First-principles data

Crystal & Space group & Method & CIE 1976 lightness & CIELAB red-green coordinate a* & b* value & C* (CIELAB color) \\
\hline
CaCu$_2$Zn$_{10}$ & No. 69 & r2SCAN meta-GGA & 87 & 1 & 2 & 2 \\
Ni2NbSn & Fm-3m & r2SCAN meta-GGA & 74 & 0.00 & -6 & 6 \\
Pt$_3$Sr$_2$Zn$_6$ & No. 189 & r2SCAN meta-GGA & 83 & 0.00 & 3 & 3 \\
Al$_6$TiZn & No. 123 & r2SCAN meta-GGA & 87 & -1 & 0.00 & 1 \\
AgIn$_3$Zr$_5$ & No. 193 & r2SCAN meta-GGA & 74 & 5 & 3 & 6 \\
Cu$_2$Zn & No. 65 & r2SCAN meta-GGA & 90 & 5 & 28 & 28 \\
Ge$_4$La$_3$Zn$_2$ & No. 12 & r2SCAN meta-GGA & 74 & 2 & 6 & 6 \\
Nb$_5$Rh$_2$Ta & No. 115 & r2SCAN meta-GGA & 85 & -2 & 0.00 & 2 \\
Os$_2$Ti$_5$ & No. 166 & r2SCAN meta-GGA & 79 & -2 & -2 & 3 \\
Ge$_6$Ir$_7$Tb$_4$ & No. 229 & r2SCAN meta-GGA & 78 & -5 & 2 & 6 \\
AsBCa$_2$Pd$_6$ & No. 59 & r2SCAN meta-GGA & 74 & 3 & 3 & 4 \\
HfVZn4 & F-43m & r2SCAN meta-GGA & 80 & 2 & 1 & 2 \\